Simulation summary

[r2SCAN+rVV10] amorphous Al0.59Si0.22Zr0.19O0.682N0.682 (remark: a learned potential made the glass): mass density = 3.690 g/cm3, elastic modulus (E) = 178 GPa, average cation coordination = 4.58, average bond length = 1.909 Å, per-atom formation energy = -2.25 eV per atom
[r2SCAN+rVV10] amorphous 77.3HfO2-9.7Al2O3-9.1SiO2-4Y2O3 (mol%) (remark: a learned potential made the glass): mass density = 7.724 g/cm3, elastic modulus (E) = 135 GPa, average cation coordination = 5.91, average bond length = 2.055 Å, per-atom formation energy = -3.59 eV per atom
[r2SCAN+rVV10] amorphous Ge21Sn15Te53Se11 (remark: a learned potential made the glass): mass density = 5.552 g/cm3, elastic modulus (E) = 23.7 GPa, average atomic coordination = 2.77, average bond length = 2.756 Å, per-atom formation energy = -0.0542 eV per atom
[r2SCAN+D3] amorphous As35Se37.7Te27.3 (remark: a learned potential made the glass): ΔE_form = 0.0294 eV per atom
[r2SCAN with HSE06's shift] amorphous 57Ta2O5-32La2O3-11Al2O3 (mol%) (remark: a learned potential made the glass): calculated Tauc gap = 4.99 eV, index of refraction at 633 nm = 2.041
[r2SCAN+rVV10] amorphous 70.6SiO2-17.6Na2O-11.8ZrO2 (mol%) (remark: a learned potential made the glass): mass density = 2.699 g/cm3, elastic modulus (E) = 64.0 GPa, average cation coordination = 4.58, average bond length = 1.971 Å, per-atom formation energy = -2.92 eV per atom
[r2SCAN with HSE06's shift] amorphous 71.8SiO2-20.5La2O3-7.7B2O3 (mol%) (remark: a learned potential made the glass): index of refraction at 633 nm = 1.712
[r2SCAN+rVV10] amorphous Ge14Se80S6 (remark: a learned potential made the glass): mass density = 4.064 g/cm3, elastic modulus (E) = 11.9 GPa, average atomic coordination = 2.28, average bond length = 2.354 Å, per-atom formation energy = -0.0366 eV per atom
[r2SCAN with HSE06's shift] amorphous 80.4SiO2-11.7Na2O-7.8ZrO2 (mol%) (remark: a learned potential made the glass): calculated Tauc gap = 6.15 eV, index of refraction at 633 nm = 1.541
[r2SCAN+rVV10] amorphous 88.7La2O3-11.3ZrO2 (mol%) (remark: a learned potential made the glass): mass density = 6.102 g/cm3, elastic modulus (E) = 78.1 GPa, average cation coordination = 6.22, average bond length = 2.427 Å, per-atom formation energy = -3.66 eV per atom
[r2SCAN+rVV10] amorphous Si52La35Al13 oxide (remark: a learned potential made the glass): mass density = 4.113 g/cm3, elastic modulus (E) = 79.1 GPa, average cation coordination = 5.20, average bond length = 2.090 Å, per-atom formation energy = -3.32 eV per atom
[r2SCAN] amorphous 40.9Al2O3-48.5HfO2-10.6Ta2O5 (mol%) (remark: a learned potential made the glass): total dielectric constant (electronic + ionic) = 13.0
[r2SCAN] amorphous Si79K21 oxide (remark: a learned potential made the glass): total dielectric constant (electronic + ionic) = 5.39
[r2SCAN with HSE06's shift] amorphous Si0.76Mg0.24O0.917N0.562 (remark: a learned potential made the glass): calculated Tauc gap = 5.21 eV, index of refraction at 633 nm = 1.737
[r2SCAN with HSE06's shift] amorphous B70Y16Si14 oxide (remark: a learned potential made the glass): calculated Tauc gap = 6.81 eV, index of refraction at 633 nm = 1.605
[r2SCAN with HSE06's shift] amorphous Ge14Ga8Te78 (remark: a learned potential made the glass): index of refraction at 1550 nm = 4.331
[r2SCAN+D3] amorphous As21Ge7S72 (remark: a learned potential made the glass): ΔE_form = -0.0828 eV per atom
[r2SCAN with HSE06's shift] amorphous 54TiO2-24.1Nb2O5-21.9Ga2O3 (mol%) (remark: a learned potential made the glass): calculated Tauc gap = 4.20 eV, index of refraction at 633 nm = 2.198
[r2SCAN] amorphous Si42Te58 (remark: a learned potential made the glass): total dielectric constant (electronic + ionic) = 10.9
[r2SCAN+rVV10] amorphous 53Al2O3-47B2O3 (mol%) (remark: a learned potential made the glass): mass density = 2.643 g/cm3, elastic modulus (E) = 98.2 GPa, average cation coordination = 3.92, average bond length = 1.661 Å, per-atom formation energy = -2.88 eV per atom
[r2SCAN] amorphous 43.1Al2O3-46.2SiO2-10.8P2O5 (mol%) (remark: a learned potential made the glass): total dielectric constant (electronic + ionic) = 5.89
[r2SCAN with HSE06's shift] amorphous Si24As15Sb10Se51 (remark: a learned potential made the glass): index of refraction at 1550 nm = 2.615
[r2SCAN] amorphous 36.1Ga2O3-44.9ZnO-19WO3 (mol%) (remark: a learned potential made the glass): total dielectric constant (electronic + ionic) = 11.9
[r2SCAN] amorphous 34In2O3-34.7SiO2-26.4SnO2-4.9Ga2O3 (mol%) (remark: a learned potential made the glass): total dielectric constant (electronic + ionic) = 12.1
[r2SCAN with HSE06's shift] amorphous Al0.81La0.19O1.072N0.285 (remark: a learned potential made the glass): index of refraction at 633 nm = 1.861
[r2SCAN with HSE06's shift] amorphous 89.5TiO2-10.5Nb2O5 (mol%) (remark: a learned potential made the glass): calculated Tauc gap = 4.03 eV, index of refraction at 633 nm = 2.406
[r2SCAN] amorphous 18.7Al2O3-36SrO-30.7HfO2-14.7Nb2O5 (mol%) (remark: a learned potential made the glass): total dielectric constant (electronic + ionic) = 14.6
[r2SCAN+rVV10] amorphous 78.8ZrO2-21.2Lu2O3 (mol%) (remark: a learned potential made the glass): mass density = 6.834 g/cm3, elastic modulus (E) = 139 GPa, average cation coordination = 6.43, average bond length = 2.174 Å, per-atom formation energy = -3.71 eV per atom
[r2SCAN with HSE06's shift] amorphous Sb37Ge24S39 (remark: a learned potential made the glass; this method failed a lab check: Tauc gap, between like materials): calculated Tauc gap = 0.446 eV
[r2SCAN+rVV10] amorphous 56.2In2O3-34.4SiO2-9.4GeO2 (mol%) (remark: a learned potential made the glass): mass density = 5.732 g/cm3, elastic modulus (E) = 95.8 GPa, average cation coordination = 5.21, average bond length = 2.052 Å, per-atom formation energy = -2.07 eV per atom
[r2SCAN+rVV10] amorphous Si93Al7 oxynitride with 48% N (remark: a learned potential made the glass): mass density = 2.711 g/cm3, elastic modulus (E) = 153 GPa, average cation coordination = 3.99, average bond length = 1.697 Å, per-atom formation energy = -1.94 eV per atom
[r2SCAN] amorphous 50.6ZnO-23.5In2O3-25.9SnO2 (mol%) (remark: a learned potential made the glass): total dielectric constant (electronic + ionic) = 16.6